| Formula | Space group | Method | Result |
|---|---|---|---|
| CaPtGeSi | #63 | r2SCAN | N_3d(EF) of Ca in states/(eV·Ca atom) 0.28; N_5d(EF) of Pt in states/(eV·Pt atom) 0.25; N_4s(EF) of Ge in states/(eV·Ge atom) 0.055; N_4p(EF) of Ge in states/(eV·Ge atom) 0.32; N_3p(EF) of Si in states/(eV·Si atom) 0.33 |
| CaPt2In2 | #11 | r2SCAN | unscreened free-carrier plasma energy ħω_p 4.57 eV; lowest unscreened intraband plasma energy over electric-field directions 3.01 eV; lowest plasmon energy ħω_pl 11.03 eV; −ε1/ε2 at 633 nm 0.49; solar-weighted absorptance of an optically thick sample 36 %; daylight transmittance of a 10 nm film 30 % |
| Cs2Y2PaS6 | #12 | r²SCAN+rVV10 | m*h,a 33 m₀ |
| Pt2Te3S | C2/m | r²SCAN+rVV10 | Vzz(S) -7.02 ×10²¹ V/m²; asymmetry parameter η of the S EFG tensor 0.09; magnitude of CQ(S) 11.8 MHz; highest-frequency S NQR line 5.90 MHz |